Calculated properties

With r2SCAN+rVV10, we obtain for P42/mnm MnF2(100) on Pnma YScO3(001) a work of separation of 1.98 J/m², a shortest distance across of 1.95 Å and an interface dipole of 1.60 eV. With DFT (r2SCAN), we obtain for the interface between gadolinium and diamond (111) an interface energy of 1.90 J/m². Calculations on copper (111)/ZrO2-terminated barium zirconate (001) with r2SCAN+rVV10 yield a spacing of 2.35 Å. With r2SCAN+rVV10 with HSE06 band edges, we obtain for a film of hexagonal Sc5Si3 (0001) on trigonal lanthanum oxide (0001) (remark: this method failed a lab check: a barrier's change between two metals on one substrate) an electron barrier of 1.71 eV and a hole barrier of 3.56 eV. Calculations on a rutile ruthenium dioxide (100)/orthorhombic iron diphosphide (010) junction with r2SCAN+rVV10 (remark: this method failed a lab check: work of separation) yield a work of separation of 2.18 J/m². Calculations on the Al0.5625Ga0.4375As0.4375P0.5625–gallium arsenide heterointerface on a (001) GaAs substrate with HSE06 + SOC yield an electron barrier from the first layer into the second of -0.046 eV, a hole barrier from the first layer into the second of -0.508 eV, a theoretical first layer's gap of 1.858 eV and a theoretical second layer's gap of 1.304 eV. Calculations on P21/m V2O5(001) on Fm-3m MgS(100) with r2SCAN+rVV10 yield a work of separation of 0.51 J/m², a shortest distance across of 2.05 Å and an interface dipole of 1.59 eV. Calculations on a L12 VIr3 (110)/rhombohedral strontium cyanamide (01-12) junction with r2SCAN+rVV10 yield a shortest distance across of 2.02 Å and an interface dipole of 2.05 eV. Calculations on the cubic germanium telluride (110)/c-BN (110) heterointerface with r2SCAN+rVV10 with HSE06 band edges yield a valence offset (film less substrate) of 3.46 eV and a conduction offset (film less substrate) of -2.05 eV. With r2SCAN+rVV10 with HSE06 band edges, we obtain for a film of B2 TbMg (100) on cubic strontium titanate (100) (remark: this method failed a lab check: a barrier's change between two metals on one substrate; 4f levels left out) an electron barrier of 0.10 eV and a hole barrier of 3.24 eV. With r2SCAN+rVV10, we obtain for Fd-3m YIr2(110) on Pnma GeS(001) a shortest distance across of 2.27 Å and an interface dipole of 0.19 eV. With r2SCAN+rVV10, we obtain for a tetragonal diiron boride (101)/rhombohedral Pt3Te4 (0001) junction a work of separation of 1.48 J/m², a shortest distance across of 2.50 Å and a contact potential of -0.55 eV. With r2SCAN+rVV10 with HSE06 band edges, we obtain for the tetragonal CdZnTe2 (100) [zincblende (110)]/orthorhombic yttrium fluoride (010) heterointerface a valence offset (film less substrate) of 5.57 eV and a conduction offset (film less substrate) of -3.22 eV. Calculations on crystalline TaZn on an a-Al2O3 substrate, with 4.5 O/nm² at the interface with r2SCAN with HSE06 band edges (remark: a learned potential made the glass; doubtful) yield a hole barrier of 3.84 eV. Calculations on a L21 Co2MnAl (110)/orthorhombic platinum dioxide (100) junction with r2SCAN+rVV10 yield a shortest distance across of 1.84 Å and an interface dipole of -1.97 eV. Calculations on the interface between Re2P and SiGe (001) with DFT (r2SCAN) yield an interface energy of 1.44 J/m².